DFT results

Task: estimate the r2SCAN+rVV10 result for AgInSeS in Cc.
Answer: frequency-pressure slope of the highest phonon mode 8.4 cm-1/GPa, Grüneisen parameter of the highest-frequency mode 1.36, smallest Gruneisen parameter of phonon modes at 50 cm-1 and above -0.7 and bulk modulus 51 GPa